First-principles data

Within HSE06-D3(BJ)//r²SCAN+rVV10, a neutral N atom on Si's site in clean Si(001)-(2×1) with its surface layer replaced by Ge (periodic surface cell, 2.36 nm²) (remark: r2SCAN+rVV10 missed its lab check; includes a rearrangement of the surface) is found to have a ΔE_seg (L9 → L3, trough site between dimer rows), <0 favourable of 0.01 eV, a segregation energy from layer 9 to layer 4 (between dimer rows), negative if favorable of -0.02 eV, an E_seg(9→4), site below a dimer row, negative = favourable of -1.06 eV and an E_seg, 9th → 6th layer (negative if favorable) of -0.04 eV.